compound  symmetry  system  functional  remark  result
PbSi4C5  I-4m2  -  DFT-HSE06  -  calculated band-gap energy 1.70 eV
B27 TiSi  -  sheared by +2.25% between the [100] and [010] axes  DFT-r2SCAN  without LO-TO splitting  highest Γ-point phonon frequency 467 cm^-1
Nb3SnS7Se  P3m1  -  rVV10  -  E_form -0.86 eV/atom
Rh2ZnAl  P4/mmm  -  RPA@r2SCAN  -  E_form -0.82 eV/atom
KRbMgZn2Se4  Cm  -  SevenNet-l3i5+D3(BJ) (machine-learned potential)  -  E_form -1.04 eV/atom
YNbS4  I41/a  -  DFT-r2SCAN  -  electron effective mass m* 1.13 m₀
Ti2Se  P4/nmm  on the lattice of Zr2Se  DFT-r2SCAN  -  average DOS within approximately ±0.2 eV of the Fermi level 0.521 states/eV per atom; ħω_p (directional average) 2.182 eV; basal-plane Drude plasma energy ħω_p 2.659 eV; bare c-axis plasma frequency ω_p,c 0.378 eV; ρ × λ (directional average) 33.11 10⁻¹⁶ Ω m²; basal-plane ρλ 22.30 10⁻¹⁶ Ω m²
RbLiCdF6  P312  -  PET-MAD-S 1.6 (machine-learned potential)  -  elastic stiffness constant C44 13.43 GPa; Poisson's ratio from the Hill-averaged bulk and shear moduli 0.302; aggregate compressional wave velocity V_P 3.417 km s⁻¹; transverse elastic wave velocity in the polycrystal 1.820 km s⁻¹; Debye temperature from elastic constants 235.0 K
CuAgCdGeS2Te2  C2  -  PET-OMat-S (machine-learned potential)  -  average volume per atom 26.3 Å^3/atom
K2CoF2Br2  C2/m  +1% equibiaxial strain in (001)  r2SCAN+rVV10  -  magnetization M 0.43 μ_B/atom
HfAuAl  F-43m  +1% equibiaxial strain in (001)  DFT-r2SCAN  -  average volume per atom 20.4 Å^3/atom
TiGaSi  Cmcm  -  DFT (LDA)  doubtful: it includes the strain energy of another functional's geometry  E_form -0.58 eV/atom
La3InS  Pm-3m  -  DFT-HSE06  without LO-TO splitting  highest Γ-point phonon frequency 359 cm^-1
Ti2AgAl3  Cmmm  under biaxial strain of +1.5% in the (010) plane, other dimensions fixed  DFT-PBEsol  -  average DOS within approximately ±0.2 eV of the Fermi level 0.513 states/eV per atom; E_strain 5.877 meV atom⁻¹; mean in-plane stress σ_∥ (positive = tensile) 3.806 GPa
CuAl2-type Ta2Ni  I4/mcm  -  DFT-PBEsol  -  average DOS within approximately ±0.2 eV of the Fermi level 0.988 states/eV per atom; ħω_p (directional average) 3.959 eV; basal-plane Drude plasma energy ħω_p 3.726 eV; bare c-axis plasma frequency ω_p,c 4.388 eV; ρ × λ (directional average) 9.997 10⁻¹⁶ Ω m²; basal-plane ρλ 11.13 10⁻¹⁶ Ω m²
Zr4V3CrGe4  C2/m  -  DFT-r2SCAN  -  mean separation ⟨d⟩ between vanadium and its 8 closest neighbors 2.622 Å; mean separation ⟨d⟩ between chromium and its 8 closest neighbors 2.615 Å
RuNiCu  I4mm  -  SevenNet-0 (machine-learned potential)  -  lowest Γ-point phonon frequency excluding acoustic modes (imaginary reported as negative) 118.4 cm^-1
Al2PSb  Pmc21  -  PET-OMat-S (machine-learned potential)  -  average volume per atom 25.1 Å^3/atom
InGeO3  P-31m  -  DFT-r2SCAN  -  electron effective mass m* 0.25 m₀
CdZnSi2Sb2P2  C2  -  r2SCAN+SOC  -  E_mix (ref. CdZnSi2P4 and CdZnSi2Sb4, both I-4) 68.33 meV atom⁻¹
TaCo3S4  P-43m  -  DFT-PBEsol  not the ground state; doubtful: the run may have ended in a false, metastable or unconverged electronic or spin state  elastic stiffness constant C44 13.76 GPa; highest spin magnetic moment among all atomic sites 1.663 μB
ScZrRh2  P4/mmm  -  DFT-PBEsol  -  B_0 158 GPa
FeNi3  P4/mmm  -  PBEsol+DMFT  not the ground state  largest long-lived d-shell local moment in the paramagnetic state 2.522 μB; maximum instantaneous local moment of a d shell 2.745 μB
Cu3Au-type TaIr3  -  -  DFT-PBEsol  -  electron-phonon resistivity at 300 K 8.0 μΩ-cm